Simulation summary

compound & symmetry & system & theory & remark & result \\
\hline
YScAlInN4 & P2/m & neutral Sc vacancy, 32-atom cell & DFT (PBEsol) & doubtful: the moment doesn't fit the electron count, so bands are partly filled on this k-mesh & net spin magnetization integrated over the cell 1.663 μ_B; highest spin moment of any atom 0.156 μ_B \\
trigonal RuRhCoAl & P3m1 & neutral Al-on-Ru antisite defect, 36-atom cell & DFT (PBEsol) & doubtful & net spin magnetization integrated over the cell 18.89 μ_B \\
monoclinic SrCa2LaIr & P2/m & Fe incorporated on the Ir sublattice, 1 in 6 & BEEF-vdW & doubtful & net spin magnetization integrated over the cell 2.197 μ_B \\
monoclinic BaV3O8 & P21/m & Cl incorporated on the O sublattice (site 6 of 6), 6.25% Cl & DFT (PBEsol) & - & net spin magnetization integrated over the cell 3 μ_B; highest spin moment of any atom 0.668 μ_B \\
monoclinic BaGdCl5 & C2/c & neutral Gd interstitial, 28-atom cell & DFT (PBEsol) & - & net spin magnetization integrated over the cell 34 μ_B; highest spin moment of any atom 6.800 μ_B \\
monoclinic Ba2LaCu5S6 & C2/m & N incorporated on the S sublattice (3-fold site), 1 in 12 & DFT (PBEsol) & doubtful: it relaxed to a cell whose proportions differ from the given one's by over 8% & net spin magnetization integrated over the cell 0.207 μ_B; highest spin moment of any atom 0.035 μ_B \\
trigonal ordered Cd0.375Zn0.625S0.5Te0.5 & P3m1 & Sb incorporated on the Te sublattice (site 4 of 4), 1 in 12 & vdW-DF2 & doubtful: the moment doesn't fit the electron count, so bands are partly filled on this k-mesh & net spin magnetization integrated over the cell 0.766 μ_B; highest spin moment of any atom 0.105 μ_B \\
HPbOI & - & P incorporated on the O sublattice in a sheet, 25% P & DFT (PBEsol) & doubtful & net spin magnetization integrated over the cell 0.162 μ_B; highest spin moment of any atom 0.032 μ_B \\
rhombohedral AlBNP & R3m & neutral missing B atom, 64-atom cell & TASK & doubtful: the moment doesn't fit the electron count, so bands are partly filled on this k-mesh & net spin magnetization integrated over the cell 0.780 μ_B; highest spin moment of any atom 0.108 μ_B \\
tetragonal BeZn4S5 & I-4m2 & In incorporated on the Zn sublattice (site 2 of 2), 1 in 20 & r2SCAN meta-GGA & - & net spin magnetization integrated over the cell 1 μ_B; highest spin moment of any atom 0.247 μ_B \\
triclinic NiTeO2 & P1 & neutral missing O atom (site 7 of 8), 32-atom cell & DFT (PBEsol) & doubtful & net spin magnetization integrated over the cell 0.055 μ_B \\
zinc-blende AlSb & - & Br incorporated on the Sb sublattice, 1 in 16 & r2SCAN+D3(BJ)-ATM & - & net spin magnetization integrated over the cell 0.000 μ_B; highest spin moment of any atom 0.000 μ_B \\